* RuAl [Pm3̄m], Sn randomly substituted for Al, 50% of Al sites, equivalent to 25.0 per 100 total lattice sites: PBEsol typical nearest-neighbor distance d(Al–Al) 3.01 Å, typical separation of Al from its nearest Sn neighbour 3.06 Å, typical separation of Al from its nearest Ru neighbour 2.60 Å, typical nearest-neighbor distance d(Sn–Sn) 3.11 Å, typical separation of Sn from its nearest Ru neighbour 2.65 Å, typical nearest-neighbor distance d(Ru–Ru) 3.03 Å